We ran DD-r²SCAN on the Ti_Si–P_Si complex in 4H-silicon carbide (in its lowest form at each charge) (remark: not checked against measurements) and found that its lowest principal value of the elastic dipole (positive if it expands the crystal) (charge 0) is 1.4 eV, its middle principal value of the elastic dipole (positive if it expands the crystal) (charge 0) is 6.8 eV and its highest principal value of the elastic dipole (positive if it expands the crystal) (charge 0) is 12.1 eV.
We ran r²SCAN+rVV10 on a vacuum-separated ZrO2 (001) slab containing 6 cation layers and constructed from the monoclinic structure (space group P21/c) (with 3 H2O taken up on each face per 27 Å² cell) (remark: the same calculation in HSE06 missed its lab check; sensitive to the arrangement of H; the k-mesh can miss a band edge) and found that its ionisation energy (from the bulk band edge, mean of both faces) is 6.11 eV.
We ran ωB97X-D3(BJ) on the product complex of the gas-phase ligand exchange Ru(Me-amd)2(CO)2 + SiH(CH3)3 → RuH(Me-amd)(CO)2 + Si(CH3)3(N(C(CH3)(NCH3))(CH3)) (singlet; Me-amd: N,N'-dimethylacetamidinate) and found that its entropy at 298 K and 1 bar relative to the separated reactants is -205.3 J/(mol K) and its total Hirshfeld charge on the first reactant's atoms is -0.04 e.
When an H-occupied O vacancy in amorphous In-Ti oxide with In:Ti = 5:1 (11 sampled sites that can trap electrons, Fermi level at the conduction band minimum) is calculated with DFT (r2SCAN) (remark: a learned potential made the glass; not checked against measurements; single trapped electrons weren't searched, and may be lower in hybrids), the share of sites whose stable charge is +1 is 100 %.
We ran DD-PBE0 on HSE06 geometries on Mg on Hf's site next to S on O's site in monoclinic HfO2 (space group P21/c) (charge +1, spin 1/2, on the O site with 3 Hf at a mean 2.08 Å, about C1 symmetry, nucleus: O with 3 Hf at 2.06 to 2.16 Å, 2.57 Å from the atom with the most spin) (remark: this charge is never the stable one) and found that its isotropic ¹⁷O hyperfine coupling a is -26.5 MHz, its axial ¹⁷O hyperfine coupling b (A∥ = a + 2b) is -14.5 MHz, its quadrupole coupling eQVzz/h of ¹⁷O is 1.21 MHz and its net spin on the atom (in its Voronoi cell) is 0.089 electrons.
When *MoOCl4 → *MoCl4 + *O on CO*-precovered Mo(321), 7.2 CO* nm⁻² (1.11 nm² cell) is calculated with RPBE//rev-vdW-DF2 (remark: the saddle has no imaginary mode on a rigid slab; the layer rearranges into a higher form than its reference, and a lower one may exist; the clean surface's value is doubtful; further bonds break past the saddle), the energy of the transition state less that on the clean surface, both relative to the gas is 2.43 eV.
When randomly placed Co atoms on Si sites in Co2Si (space group Pnma) (12.0 per 100 lattice sites, or 36% of the Si sites, begun with parallel moments, atoms at rest, averaged over directions, two spin channels in parallel) is calculated with LDA + Kubo-Greenwood on PBEsol geometries (remark: may be somewhat high, as the method gives the perfect crystal a resistivity too; spin mixing could raise it; unreliable and perhaps mostly an artifact, as the method gives even the perfect crystal a sizable resistivity; the host has few or slow carriers, so it may be off severalfold; functionals differ widely on it; any ferromagnetism of this host is weak, and may not be real), the residual resistivity is 93.0 μΩ cm and the residual resistivity per defect concentration is 7.8 μΩ cm per % of sites.
We ran r²SCAN+rVV10 on a free-standing (001) film of 6 cation layers cut from α-PbO2-type (Pbcn) TiO2 (indexed on a 4.5 × 5.5 × 4.9 Å cell, 2×1 cell, with 2 HF taken up on each face per 50 Å² cell) (remark: not checked against measurements; sensitive to the arrangement of H; the k-mesh can miss a band edge) and found that its ionisation energy (mean of both faces) is 8.02 eV, its electron affinity (mean of both faces) is 4.96 eV and its calculated band gap (counting any surface states) is 3.06 eV.